DFT results

half-Heusler TiCoSn by PBE0 => total magnetic moment per atom 0.3 μ_B/atom [lab value: saturation moment per atom 0.119 μB (C1_b half-Heusler)]
Ce₃Ga₃Ge₂O₁₀S₃ (P6̄2c) by vdW-DF2 => total magnetic moment per atom 0.1 μ_B/atom
hcp Dy by PBE+D3 (remark: 4f moments left out) => total magnetic moment per atom 0.0 μ_B/atom [lab value: saturation moment per atom 10 μB (hcp, 0 K)]
Fe₃Al (Fm3̄m) by revTPSS => total magnetic moment per atom 1.5 μ_B/atom [lab value: saturation moment per atom 1.3 μB]